Computed values

At the MACE-MPA-0 (machine-learned potential) level, hexagonal Sr2PtAl2Ga (P-6m2, no. 187) shows a Hill shear modulus of 23.97 GPa, a Hill Young's modulus EH of 61.74 GPa, an elastic tensor component C11 of 92.32 GPa, an elastic tensor component C12 of 49.05 GPa, an elastic tensor component C13 of 26.02 GPa and an elastic tensor component C33 of 65.02 GPa. At the PET-OMAD-S (machine-learned potential) level, cubic ScIrSn (F-43m, no. 216) shows a Hill shear modulus of 26.76 GPa, a Hill Young's modulus EH of 74.77 GPa, an elastic tensor component C11 of 171.5 GPa, an elastic tensor component C12 of 96.21 GPa, an elastic tensor component C44 of 21.24 GPa and a Poisson's ratio (Voigt–Reuss–Hill average) of 0.397. At the PET-OMat-S (machine-learned potential) level, orthorhombic V2W2C3 (Imm2, no. 44) shows a Hill shear modulus of 158.5 GPa, a Hill Young's modulus EH of 400.5 GPa, a Poisson's ratio (Voigt–Reuss–Hill average) of 0.263, an aggregate compressional wave velocity VP of 6.677 km/s, a shear sound speed (polycrystalline) of 3.785 km/s and a Debye temperature from elastic wave velocities of 566.2 K. At the vdW-DF3-opt2 level, hexagonal RbAgTe (P-6m2, no. 187) shows a Hill shear modulus of 14.86 GPa, a Hill Young's modulus EH of 37.58 GPa, an elastic tensor component C11 of 69.10 GPa, an elastic tensor component C12 of 32.76 GPa and an elastic tensor component C13 of 9.50 GPa. At the PET-OMAD-S (machine-learned potential) level, orthorhombic Al4As3Sb (Pmm2, no. 25) shows a Hill shear modulus of 33.90 GPa, a Hill Young's modulus EH of 86.03 GPa, a Poisson's ratio (Voigt–Reuss–Hill average) of 0.269, a Vickers hardness (empirical model) of 5.119 GPa, an aggregate compressional wave velocity VP of 5.259 km/s and a shear sound speed (polycrystalline) of 2.957 km/s. At the PET-OMat-S (machine-learned potential) level, orthorhombic Cd3SSeTe (Imm2, no. 44) shows a Hill shear modulus of 15.12 GPa, a Hill Young's modulus EH of 40.63 GPa, a Poisson's ratio (Voigt–Reuss–Hill average) of 0.343, an aggregate compressional wave velocity VP of 3.489 km/s, a shear sound speed (polycrystalline) of 1.704 km/s and a Debye temperature from elastic wave velocities of 182.2 K. According to DFT (PBEsol), triclinic CsTaOBr3Cl (P1, no. 1) has a Hill shear modulus of 9.00 GPa, a Hill Young's modulus EH of 21.79 GPa, a highest Γ-point phonon frequency of the simulation cell of 552.6 cm⁻¹, an enthalpy of mixing ΔH_mix from the C2 end members CsTaOCl4 and CsTaOBr4 of -1.629 meV atom⁻¹, a Poisson's ratio (Voigt–Reuss–Hill average) of 0.211 and an aggregate compressional wave velocity VP of 2.215 km/s. According to PET-OMat-S+D3(BJ) (machine-learned potential), orthorhombic Ba3SrSbBr5 (Imm2, no. 44) has a Hill shear modulus of 10.78 GPa, a Hill Young's modulus EH of 27.86 GPa, a highest Γ-point phonon frequency of the simulation cell of 139.5 cm⁻¹, a Poisson's ratio (Voigt–Reuss–Hill average) of 0.293, an aggregate compressional wave velocity VP of 2.942 km/s and a shear sound speed (polycrystalline) of 1.593 km/s. According to PET-MAD-S 1.6 (machine-learned potential), monoclinic Zr4Si3Ge5 (Cm, no. 8) has a Hill shear modulus of 75.67 GPa, a Hill Young's modulus EH of 183.3 GPa, a highest Γ-point phonon frequency of the simulation cell of 354.3 cm⁻¹, an enthalpy of mixing ΔH_mix from the Cmcm end members ZrSi2 and ZrGe2 of 14.90 meV atom⁻¹, a Poisson's ratio (Voigt–Reuss–Hill average) of 0.211 and an aggregate compressional wave velocity VP of 5.718 km/s. At the PET-OMat-S (machine-learned potential) level, rhombohedral Mg2Hg2Zn3Te7 (R3m, no. 160) shows a Hill shear modulus of 15.21 GPa, a Hill Young's modulus EH of 40.07 GPa, an elastic tensor component C11 of 59.83 GPa, an elastic tensor component C12 of 25.94 GPa, an elastic tensor component C13 of 22.97 GPa and an elastic tensor component C33 of 65.99 GPa. According to PET-OMat-S (machine-learned potential), trigonal Ta2NbW3C3 (P3m1, no. 156) has a Hill shear modulus of 124.2 GPa, a Hill Young's modulus EH of 321.9 GPa, an elastic tensor component C11 of 442.4 GPa, an elastic tensor component C12 of 142.1 GPa, an elastic tensor component C13 of 185.8 GPa and an elastic tensor component C33 of 453.2 GPa. At the PET-OMAD-S (machine-learned potential) level, MoTa2NbC4 (Pmmm) shows a Hill shear modulus of 146.8 GPa, a Hill Young's modulus EH of 379.1 GPa, a Poisson's ratio (Voigt–Reuss–Hill average) of 0.291, an aggregate compressional wave velocity VP of 6.573 km/s, a shear sound speed (polycrystalline) of 3.567 km/s and a Debye temperature from elastic wave velocities of 536.5 K. According to PET-MAD-S 1.6 (machine-learned potential), monoclinic Mg3CdO4 (C2/m, no. 12) has a Hill shear modulus of 94.26 GPa, a Hill Young's modulus EH of 233.2 GPa, a Poisson's ratio (Voigt–Reuss–Hill average) of 0.237, an aggregate compressional wave velocity VP of 7.375 km/s, a shear sound speed (polycrystalline) of 4.329 km/s and a Debye temperature from elastic wave velocities of 656.9 K. At the Stillinger-Weber (force field) level, Cd3Zn2STe4 (Cm) shows a Hill shear modulus of 22.50 GPa, a Hill Young's modulus EH of 58.70 GPa, a Poisson's ratio (Voigt–Reuss–Hill average) of 0.305, an aggregate compressional wave velocity VP of 3.764 km/s, a shear sound speed (polycrystalline) of 1.995 km/s and a Debye temperature from elastic wave velocities of 214.4 K. At the PET-OMAD-S (machine-learned potential) level, tetragonal YSi2TaO8 (I-4, no. 82) shows a Hill shear modulus of 101.6 GPa, a Hill Young's modulus EH of 265.1 GPa, an elastic tensor component C11 of 416.6 GPa, an elastic tensor component C12 of 184.4 GPa, an elastic tensor component C13 of 142.7 GPa and an elastic tensor component C33 of 307.0 GPa. At the SevenNet-0 (machine-learned potential) level, triclinic MgGaAlSe2Te2 (P1, no. 1) shows a Hill shear modulus of 13.13 GPa, a Hill Young's modulus EH of 33.90 GPa, a Poisson's ratio (Voigt–Reuss–Hill average) of 0.290, an aggregate compressional wave velocity VP of 3.207 km/s, a shear sound speed (polycrystalline) of 1.742 km/s and a Debye temperature from elastic wave velocities of 187.8 K. According to DFT (PBEsol), cubic Pt7Pd (Fm-3m, no. 225) has a Hill shear modulus of 70.83 GPa, a Hill Young's modulus EH of 195.9 GPa, an elastic tensor component C11 of 347.1 GPa, an elastic tensor component C12 of 245.3 GPa, an elastic tensor component C44 of 88.37 GPa and a Poisson's ratio (Voigt–Reuss–Hill average) of 0.383. According to PET-MAD-S 1.6 (machine-learned potential), Sc2In2S (R-3m) has a Hill shear modulus of 24.10 GPa, a Hill Young's modulus EH of 64.28 GPa, an elastic tensor component C11 of 105.1 GPa, an elastic tensor component C12 of 24.02 GPa, an elastic tensor component C13 of 45.92 GPa and an elastic tensor component C33 of 159.3 GPa. At the PET-OMat-S (machine-learned potential) level, tetragonal Hg2SnGeAs4 (I-4, no. 82) shows a Hill shear modulus of 21.86 GPa, a Hill Young's modulus EH of 57.48 GPa, an elastic tensor component C11 of 70.94 GPa, an elastic tensor component C12 of 42.12 GPa, an elastic tensor component C13 of 42.61 GPa and an elastic tensor component C33 of 69.36 GPa. At the PET-OMat-S (machine-learned potential) level, tetragonal La2GaSi2 (P4/mbm, no. 127) shows a Hill shear modulus of 34.38 GPa, a Hill Young's modulus EH of 85.53 GPa, an elastic tensor component C11 of 64.43 GPa, an elastic tensor component C12 of 38.62 GPa, an elastic tensor component C13 of 48.92 GPa and an elastic tensor component C33 of 137.0 GPa. At the DFT (PBEsol) level, hexagonal LaCu2Sn3 (P6/mmm, no. 191) shows a Hill shear modulus of 9.13 GPa, a Hill Young's modulus EH of 26.32 GPa, an elastic tensor component C11 of 91.46 GPa, an elastic tensor component C12 of 66.65 GPa, an elastic tensor component C13 of 54.86 GPa and an elastic tensor component C33 of 138.2 GPa. At the PET-OMAD-S (machine-learned potential) level, monoclinic BeZnTeS (Cm, no. 8) shows a Hill shear modulus of 36.78 GPa, a Hill Young's modulus EH of 92.85 GPa, a highest Γ-point phonon frequency of the simulation cell of 538.5 cm⁻¹, an enthalpy of mixing ΔH_mix from the Cm end members BeZnS2 and BeZnTe2 of 56.40 meV atom⁻¹, a Poisson's ratio (Voigt–Reuss–Hill average) of 0.262 and an aggregate compressional wave velocity VP of 4.889 km/s. At the MACE-MPA-0 (machine-learned potential) level, TaNi5 (C2/m) shows a Hill shear modulus of 84.42 GPa, a Hill Young's modulus EH of 223.2 GPa, a Poisson's ratio (Voigt–Reuss–Hill average) of 0.322, an aggregate compressional wave velocity VP of 5.413 km/s, a shear sound speed (polycrystalline) of 2.772 km/s and a Debye temperature from elastic wave velocities of 404.4 K. According to MACE-MPA-0 (machine-learned potential), tetragonal MgSc4Zr (P4/mmm, no. 123) has a Hill shear modulus of 29.05 GPa, a Hill Young's modulus EH of 72.41 GPa, an elastic tensor component C11 of 106.1 GPa, an elastic tensor component C12 of 2.20 GPa, an elastic tensor component C13 of 39.00 GPa and an elastic tensor component C33 of 57.45 GPa. According to PET-MAD-S 1.6 (machine-learned potential), orthorhombic CuBSSe (I2_12_12_1, no. 24) has a Hill shear modulus of 55.45 GPa, a Hill Young's modulus EH of 140.3 GPa, a Poisson's ratio (Voigt–Reuss–Hill average) of 0.265, an aggregate compressional wave velocity VP of 5.895 km/s, a shear sound speed (polycrystalline) of 3.332 km/s and a Debye temperature from elastic wave velocities of 443.4 K. At the PET-OMat-S+D3(BJ) (machine-learned potential) level, tetragonal Na2LiTaS4 (P-42m, no. 111) shows a Hill shear modulus of 3.49 GPa, a Hill Young's modulus EH of 9.42 GPa, an elastic tensor component C11 of 27.77 GPa, an elastic tensor component C12 of 2.50 GPa, an elastic tensor component C13 of 1.72 GPa and an elastic tensor component C33 of 27.38 GPa. According to MACE-MPA-0 (machine-learned potential), hexagonal Zr4InAl (P-6m2, no. 187) has a Hill shear modulus of 49.88 GPa, a Hill Young's modulus EH of 128.8 GPa, an elastic tensor component C11 of 164.8 GPa, an elastic tensor component C12 of 84.82 GPa, an elastic tensor component C13 of 54.42 GPa and an elastic tensor component C33 of 206.9 GPa. According to MACE-MPA-0+D3(BJ) (machine-learned potential), trigonal Mg2CdZn3Se6 (P3m1, no. 156) has a Hill shear modulus of 17.94 GPa, a Hill Young's modulus EH of 48.53 GPa, an elastic tensor component C11 of 80.90 GPa, an elastic tensor component C12 of 44.98 GPa, an elastic tensor component C13 of 35.65 GPa and an elastic tensor component C33 of 98.01 GPa. According to CHGNet 0.3.0 (machine-learned potential), cubic NbSnO4 (P2_13, no. 198) has a Hill shear modulus of 14.46 GPa, a Hill Young's modulus EH of 35.02 GPa, an elastic tensor component C11 of 48.13 GPa, an elastic tensor component C12 of 6.17 GPa, an elastic tensor component C44 of 11.23 GPa and a Poisson's ratio (Voigt–Reuss–Hill average) of 0.210. According to PET-MAD-S 1.6 (machine-learned potential), tetragonal Ti2MoB2 (P4/mbm, no. 127) has a Hill shear modulus of 140.6 GPa, a Hill Young's modulus EH of 338.7 GPa, an elastic tensor component C11 of 396.5 GPa, an elastic tensor component C12 of 107.3 GPa, an elastic tensor component C13 of 88.42 GPa and an elastic tensor component C33 of 361.4 GPa. According to PET-MAD-S 1.6 (machine-learned potential), BaRa2PbF8 (P4/mmm) has a Hill shear modulus of 23.44 GPa, a Hill Young's modulus EH of 61.99 GPa, a highest Γ-point phonon frequency of the simulation cell of 284.1 cm⁻¹, an enthalpy of mixing ΔH_mix from the Pm-3m end members BaRa3F8 and BaPb3F8 of -9.449 meV atom⁻¹, a Poisson's ratio (Voigt–Reuss–Hill average) of 0.322 and an aggregate compressional wave velocity VP of 3.722 km/s. According to MACE-MPA-0 (machine-learned potential), Co3AgC (Pm-3m) has a Hill shear modulus of 93.54 GPa, a Hill Young's modulus EH of 239.7 GPa, an elastic tensor component C11 of 325.8 GPa, an elastic tensor component C12 of 111.0 GPa, an elastic tensor component C44 of 85.30 GPa and a Poisson's ratio (Voigt–Reuss–Hill average) of 0.281.